Calculated properties

| Crystal | Symmetry | Method | Remark | ΔH_mix relative to Sn₄S₆SeTe (R3m) and Ge₄S₆SeTe (R3m) [meV/atom] |
|---|---|---|---|---|
| SnGe₃S₆SeTe | R3m | DFT (LDA) | doubtful: it includes the strain energy of another functional's geometry | 6.326 |